DFT results

Formula & Space group & Case & Method & Result \\
\hline
hexagonal Re & P63/mmc, hexagonal & Cd at a substitutional site & r2SCAN meta-GGA & Cd Bader charge 0.03 e; Cd magnetic moment 0 μB; V_rel 2.8 Å3; shortest Cd-Re interatomic distance 2.78 Å \\
single Cd atom on suspended h-BN monolayer with a tetravacancy centred on one N whose 6 edge atoms are substituted by O & - & where it lands & r²SCAN+rVV10 & q_Bader(Cd) 0.05 e; Hirshfeld-partitioned spin magnetization on Cd 0.00 μB; total magnetic moment 0.0 μB; nearest-neighbor Cd–O distance 3.39 Å; nearest-neighbor Cd–B distance 3.68 Å \\
RuAl & Pm-3m & Cd on Ru's site & r2SCAN meta-GGA & Cd Bader charge -0.50 e; Cd magnetic moment 0 μB; V_rel 6.3 Å3; shortest Cd-Al interatomic distance 2.74 Å; shortest Cd-Ru interatomic distance 2.93 Å \\
zinc-blende CdTe & F-43m, cubic & In at the Cd position neighboring P at the Te position, charge 0 & r2SCAN meta-GGA & average net Bader charge of 3 cadmium atoms at a distance of 3.2 Å from the defect centre 0.61 e; average net Bader charge of 3 tellurium atoms at a distance of 3.6 Å from the defect centre -0.61 e; average net Bader charge of 5 tellurium atoms at a distance of 4.8 Å from the defect centre -0.60 e; average net Bader charge of 3 tellurium atoms at a distance of 5.6 Å from the defect centre -0.60 e; average net Bader charge of 2 cadmium atoms at a distance of 6.0 Å from the defect centre 0.60 e \\
tetragonal MoSi2 & I4/mmm, tetragonal & Cd interstitial migration & r2SCAN meta-GGA & QTAIM (Bader) net atomic charge of Cd at the saddle point -0.76 e; transition-state cadmium magnetic moment 0 μB; transition-state relaxation volume 29.8 Å3; shortest Cd-Si interatomic distance at the saddle point 2.29 Å; shortest Cd-Mo interatomic distance at the saddle point 2.59 Å \\
cubic GaP & - & Cd at the Ga position neighboring a P monovacancy, charge +2, atom: Cd with 3 P at 2.45 Å, part of the defect & r2SCAN meta-GGA & ground-state partial charge on cadmium from Bader analysis 0.54 e \\
RhAl & Pm-3m & Cd on Al's site & r2SCAN meta-GGA & Cd Bader charge 0.34 e; Cd magnetic moment 0 μB; V_rel 6.2 Å3; shortest Cd-Rh interatomic distance 2.66 Å; shortest Cd-Al interatomic distance 2.98 Å \\
hexagonal TaN & P-62m, hexagonal & Cd at the N position & r2SCAN meta-GGA & Cd Bader charge -0.77 e; Cd magnetic moment 0.01 μB; V_rel 18.1 Å3; shortest Cd-Ta interatomic distance 2.36 Å; shortest Cd-N interatomic distance 2.81 Å \\